Computed values

At the LAK on r2SCAN geometries level, P-4m2 Si3Ge with 3.8×10²⁰ Sn atoms/cm³ occupying 1.04% of the Si positions (ordered alloy host, neutral dopants in a periodic supercell, site with 2 Si and 2 Ge neighbors, lattice fixed at undoped r2SCAN values, C2v site, without spin-orbit coupling) (remark: not checked against measurements; another form is close in energy, and other methods may prefer it) shows a valence-band shift ΔEv relative to the undoped crystal, aligned at the host cores of 0.024 eV, an unfolded spectral weight of the valence band maximum of 98 %, a Sn character of the VBM of 2.5 %, a shift of the conduction band minimum on doping, referenced to the host atomic cores of -0.001 eV, a conduction-band-edge spectral weight after doping of 99 % and a Sn contribution to the conduction band minimum of 0.8 %.
At the TASK on r2SCAN geometries level, silicon (space group Fd-3m) substitutionally doped with zinc to 7.7×10²⁰ atoms/cm³ (1.56 atomic percent) (regularly spaced neutral dopants, constrained to the pristine r2SCAN cell, no SO coupling) (remark: not checked against measurements) shows a valence-band shift ΔEv relative to the undoped crystal, aligned at the host cores of 0.329 eV, an unfolded spectral weight of the valence band maximum of 77 %, a Zn character of the VBM of 9.8 %, a shift of the conduction band minimum on doping, referenced to the host atomic cores of 0.095 eV, a conduction-band-edge spectral weight after doping of 98 % and a Zn contribution to the conduction band minimum of 1.0 %.
According to r²SCAN, sulfur-doped In2O3 (Ia-3) containing 9.5×10²⁰ cm⁻³ of substitutional S_O (2.08% of that sublattice) (regularly spaced neutral dopants, constrained to the pristine r2SCAN cell, no SO coupling) (remark: not checked against measurements) has a valence-band shift ΔEv relative to the undoped crystal, aligned at the host cores of -0.019 eV, an unfolded spectral weight of the valence band maximum of 91 %, a S character of the VBM of 5.0 %, a shift of the conduction band minimum on doping, referenced to the host atomic cores of 0.085 eV, a conduction-band-edge spectral weight after doping of 97 % and a S contribution to the conduction band minimum of 1.2 %.
At the LAK on r2SCAN geometries level, Zn2SnO4 (P4122) doped with Ga on 3.12% of the Zn sites (7.7×10²⁰ cm⁻³) (ordered array of neutral impurities, 6 nearest-neighbor O, pure host's r2SCAN lattice, local symmetry 2, spin-orbit coupling neglected) (remark: not checked against measurements; another form is close in energy, and other methods may prefer it) shows a valence-band shift ΔEv relative to the undoped crystal, aligned at the host cores of -0.021 eV, an unfolded spectral weight of the valence band maximum of 92 %, a Ga character of the VBM of 0.0 %, a shift of the conduction band minimum on doping, referenced to the host atomic cores of -0.069 eV, a conduction-band-edge spectral weight after doping of 99 % and a Ga contribution to the conduction band minimum of 1.4 %.
According to TASK on r2SCAN geometries, GaAlAs2 (P-4m2) with Zn on 12.5% of the Al sites (1.4×10²¹ cm⁻³) (ordered alloy, periodic array of neutral dopants, at the undoped r2SCAN lattice, no spin-orbit coupling) (remark: not checked against measurements) has a valence-band shift ΔEv relative to the undoped crystal, aligned at the host cores of 0.184 eV, an unfolded spectral weight of the valence band maximum of 94 %, a Zn character of the VBM of 3.9 %, a shift of the conduction band minimum on doping, referenced to the host atomic cores of 0.092 eV, a conduction-band-edge spectral weight after doping of 99 % and a Zn contribution to the conduction band minimum of 0.6 %.
At the r²SCAN level, MgZnO2 (Pmc21) with Zr on 12.5% of the Mg sites (2.6×10²¹ cm⁻³) (ordered alloy, periodic array of neutral dopants, at the undoped r2SCAN lattice, site symmetry m, no spin-orbit coupling) (remark: not checked against measurements; the host is distorted throughout the cell; another form is close in energy, and other methods may prefer it) shows a valence-band shift ΔEv relative to the undoped crystal, aligned at the host cores of -0.198 eV, an unfolded spectral weight of the valence band maximum of 75 % and a Zr character of the VBM of 0.3 %.
According to r²SCAN, anatase TiO2 (I41/amd) with Sb on 1.56% of the Ti sites (4.6×10²⁰ cm⁻³) (periodic array of neutral dopants, at the undoped r2SCAN lattice, no spin-orbit coupling) (remark: not checked against measurements) has a valence-band shift ΔEv relative to the undoped crystal, aligned at the host cores of -0.028 eV, an unfolded spectral weight of the valence band maximum of 99 %, a Sb character of the VBM of 0.1 %, a shift of the conduction band minimum on doping, referenced to the host atomic cores of 0.028 eV, a conduction-band-edge spectral weight after doping of 98 % and a Sb contribution to the conduction band minimum of 0.0 %.
According to TASK on r2SCAN+rVV10 geometries, Si-doped 2H-WSe2 (P63/mmc) with 2.08% of Se sites substituted (6.7×10²⁰ cm⁻³) (bulk layered structure, periodically repeated neutral impurities, r2SCAN+rVV10 lattice of the pure host, spin-orbit coupling not included) (remark: not checked against measurements) has a valence-band shift ΔEv relative to the undoped crystal, aligned at the host cores of -0.070 eV, an unfolded spectral weight of the valence band maximum of 88 %, a Si character of the VBM of 1.6 %, a shift of the conduction band minimum on doping, referenced to the host atomic cores of 0.013 eV, a conduction-band-edge spectral weight after doping of 95 % and a Si contribution to the conduction band minimum of 0.1 %.
At the r²SCAN level, P-4m2 GaAlAs2 with 6.8×10²⁰ Zn atoms/cm³ occupying 6.25% of the Ga positions (ordered alloy, neutral dopants in a periodic supercell, undoped r2SCAN lattice parameters, without SOC) (remark: not checked against measurements) shows a valence-band shift ΔEv relative to the undoped crystal, aligned at the host cores of 0.082 eV, an unfolded spectral weight of the valence band maximum of 97 %, a Zn character of the VBM of 2.2 %, a shift of the conduction band minimum on doping, referenced to the host atomic cores of 0.077 eV, a conduction-band-edge spectral weight after doping of 94 % and a Zn contribution to the conduction band minimum of 0.6 %.
According to TASK on r2SCAN geometries, GaSb (F-43m) at 6.25% S occupancy of the Sb site (1.1×10²¹ S atoms per cm³) (periodically arranged neutral impurities, cell dimensions from r2SCAN+rVV10 for the undoped crystal, no spin-orbit interaction) (remark: not checked against measurements) has a valence-band shift ΔEv relative to the undoped crystal, aligned at the host cores of -0.172 eV, an unfolded spectral weight of the valence band maximum of 91 %, a S character of the VBM of 1.9 %, a shift of the conduction band minimum on doping, referenced to the host atomic cores of -0.474 eV, a conduction-band-edge spectral weight after doping of 83 % and a S contribution to the conduction band minimum of 4.3 %.
At the TASK on r2SCAN geometries level, cubic BN (F-43m) with Ge on 1.56% of the N sites (1.3×10²¹ cm⁻³) (periodic array of neutral dopants, at the undoped r2SCAN lattice, site symmetry 3m, no spin-orbit coupling) (remark: not checked against measurements; another form is close in energy, and other methods may prefer it) shows a valence-band shift ΔEv relative to the undoped crystal, aligned at the host cores of -0.174 eV, an unfolded spectral weight of the valence band maximum of 84 %, a Ge character of the VBM of 1.4 %, a difference in valence band edge energy between spin channels (minority minus majority) of 0.024 eV, a shift of the conduction band minimum on doping, referenced to the host atomic cores of 0.009 eV and a conduction-band-edge spectral weight after doping of 98 %.
At the LAK on r2SCAN geometries level, orthorhombic Pmc2₁ MgZnO2 with Sn at 1.3×10²¹ cm⁻³ on 6.25% of Zn sites (ordered alloy, neutral dopants in a periodic supercell, undoped r2SCAN lattice parameters, without SOC) (remark: not checked against measurements) shows a valence-band shift ΔEv relative to the undoped crystal, aligned at the host cores of -0.021 eV, an unfolded spectral weight of the valence band maximum of 86 % and a Sn character of the VBM of 0.0 %.
According to r²SCAN, P-4m2 Si3Ge with 1.9×10²⁰ In atoms/cm³ occupying 0.521% of the Si positions (ordered alloy host, neutral dopants in a periodic supercell, site with 2 Si and 2 Ge neighbors, lattice fixed at undoped r2SCAN values, C2v site, without spin-orbit coupling) (remark: not checked against measurements; another form is close in energy, and other methods may prefer it) has a valence-band shift ΔEv relative to the undoped crystal, aligned at the host cores of 0.071 eV, an unfolded spectral weight of the valence band maximum of 83 %, an In character of the VBM of 3.5 %, a shift of the conduction band minimum on doping, referenced to the host atomic cores of 0.012 eV, a conduction-band-edge spectral weight after doping of 99 % and an In contribution to the conduction band minimum of 0.3 %.
According to HSE06 on r2SCAN+rVV10 geometries, Br-doped 2H-MoSe2 (P63/mmc) with 2.08% of Se sites substituted (6.7×10²⁰ cm⁻³) (bulk layered structure, periodically repeated neutral impurities, r2SCAN+rVV10 lattice of the pure host, spin-orbit coupling not included) (remark: not checked against measurements; its carriers are neither clearly free nor bound) has a valence-band shift ΔEv relative to the undoped crystal, aligned at the host cores of -0.029 eV, an unfolded spectral weight of the valence band maximum of 99 %, a Br character of the VBM of 0.2 %, a shift of the conduction band minimum on doping, referenced to the host atomic cores of -0.071 eV, a conduction-band-edge spectral weight after doping of 91 % and a Br contribution to the conduction band minimum of 1.5 %.